DFT results

formula	symmetry	case	method	calculated bandgap [eV]
cotunnite-type barium hydride	-	+2.4% strain along the [100] axis, no transverse cell relaxation	GLLB-SC	5.59
TaTi₃Si₄	Pm, No. 6	-	DFT (PBEsol)	0.00